{"formula": "Ba3Rh(CN)3", "sg": "P63/m", "xc": "r2SCAN meta-GGA", "a-axis lattice thermal conductivity at 300 K (r2SCAN, phonon BTE) [W/mK]": 1.48, "b-axis lattice thermal conductivity at 300 K from the Boltzmann transport equation with r2SCAN [W/mK]": 1.48, "c-axis lattice thermal conductivity at 300 K from the Boltzmann transport equation with r2SCAN [W/mK]": 2.59, "thermal-conductivity-weighted median phonon mean free path at 300 K from r2SCAN BTE calculations [nm]": 33.1, "directionally averaged lattice thermal conductivity κ_l at 300 K for a monoisotopic composition (Peierls–Boltzmann equation, r2SCAN) [W/mK]": 1.85, "four-phonon contribution to the total scattering rate of heat-carrying phonons at 300 K (BTE, r2SCAN) [%]": 31.0}